Simulation summary

Formula & Space group & Method & Result \\
\hline
Eu4GeSTe4 & I4mm & HSE12 & maximum site-projected spin moment 6.960 μB \\
F$_6$K$_2$Ru & P-3m1 & PBEsol+SOC & density of states N(E) averaged over approximately E$_F$ ± 0.2 eV 0.761 states/eV per atom; maximum site-projected spin moment 1.491 μB; largest magnitude of the atomic orbital moment μ$_L$ 0.238 μB \\